Calculated properties

We ran r²SCAN+rVV10 on S (C2, No. 5) and found that its energy spacing of the two uppermost valence bands is 0.00 eV.

When NaLiTlSb (F-43m, No. 216) is calculated with r²SCAN, the energy spacing of the two uppermost valence bands is 0.33 eV.

When C4H20N4O6P2Zn (P2_1/c, No. 14) is calculated with r²SCAN+rVV10, the energy spacing of the two uppermost valence bands is 0.00 eV.

When PrCuS2 (P2_1/c, No. 14) is calculated with r²SCAN, the energy spacing of the two uppermost valence bands is 0.00 eV.

When BaAgBiSe3 (P21/m) is calculated with r²SCAN+rVV10, the energy spacing of the two uppermost valence bands is 0.21 eV.

We ran r²SCAN+rVV10 on CsTaI6 (C2/c) and found that its energy spacing of the two uppermost valence bands is 0.00 eV.

When PS5Cl (P1) is calculated with r²SCAN+rVV10, the energy spacing of the two uppermost valence bands is 0.24 eV.

We ran r²SCAN+rVV10 on C3H4N2S (Pbca, No. 61) and found that its energy spacing of the two uppermost valence bands is 0.00 eV.

When Sr6BiAl(BO3)6 (R-3) is calculated with r²SCAN, the energy spacing of the two uppermost valence bands is 0.39 eV.

We ran r²SCAN+rVV10 on C18H10N2SSe (Pmn2_1, No. 31) and found that its energy spacing of the two uppermost valence bands is 0.00 eV.

When Rb3Dy2TmO6 (C2/m, No. 12) is calculated with r²SCAN, the energy spacing of the two uppermost valence bands is 0.00 eV.

We ran r²SCAN+rVV10 on Tl2BaSnSe4 (I-42m, No. 121) and found that its energy spacing of the two uppermost valence bands is 1.07 eV.

We ran r²SCAN on Li4Lu2O5 (Cmmm) and found that its energy spacing of the two uppermost valence bands is 0.06 eV.

When (BBrCl2)(BBr3) (Pm, No. 6) is calculated with r²SCAN+rVV10, the energy spacing of the two uppermost valence bands is 0.29 eV.

When BaPb2O2S (P21/m) is calculated with r²SCAN+rVV10, the energy spacing of the two uppermost valence bands is 0.26 eV.

We ran r²SCAN on NaAcTi2O6 (Imm2) and found that its energy spacing of the two uppermost valence bands is 0.00 eV.

We ran r²SCAN+rVV10 on C6H3Br3N2 (Pca21) and found that its energy spacing of the two uppermost valence bands is 0.00 eV.

When LuSb2O4I (P4/mmm, No. 123) is calculated with r²SCAN, the energy spacing of the two uppermost valence bands is 0.31 eV.

We ran r²SCAN+rVV10 on BiAlTe3 (P21/m) and found that its energy spacing of the two uppermost valence bands is 0.38 eV.

We ran r²SCAN+rVV10 on Ca4PBr5 (C2/m, No. 12) and found that its energy spacing of the two uppermost valence bands is 0.36 eV.

When TlCdO(AsO4) (C2/c, No. 15) is calculated with r²SCAN, the energy spacing of the two uppermost valence bands is 0.27 eV.

We ran r²SCAN on ZnV2O6 (P-31m, No. 162) and found that its energy spacing of the two uppermost valence bands is 0.20 eV.

When FeAs4 (C222_1, No. 20) is calculated with r²SCAN, the energy spacing of the two uppermost valence bands is 0.27 eV.

When Sr2SbI (R-3m) is calculated with r²SCAN+rVV10, the energy spacing of the two uppermost valence bands is 0.00 eV.

We ran r²SCAN on Tb3In5S12 (P21/m) and found that its energy spacing of the two uppermost valence bands is 0.03 eV.

We ran r²SCAN on Ce2(CN2)N2 (P-3m1, No. 164) and found that its energy spacing of the two uppermost valence bands is 0.67 eV.

When CuInI2Br2 (P1, No. 1) is calculated with r²SCAN+rVV10, the energy spacing of the two uppermost valence bands is 0.01 eV.

We ran r²SCAN+rVV10 on AgBiTe2 (Pnma, No. 62) and found that its energy spacing of the two uppermost valence bands is 0.00 eV.

We ran r²SCAN on Li2SbBS4 (Pmn2_1, No. 31) and found that its energy spacing of the two uppermost valence bands is 0.00 eV.

When Na3InSb2 (P2_1/c, No. 14) is calculated with r²SCAN+rVV10, the energy spacing of the two uppermost valence bands is 0.00 eV.

When Ca11GaP9 (Iba2, No. 45) is calculated with r²SCAN, the energy spacing of the two uppermost valence bands is 0.07 eV.

We ran r²SCAN+rVV10 on BaSe2S (P-42_1m, No. 113) and found that its energy spacing of the two uppermost valence bands is 0.00 eV.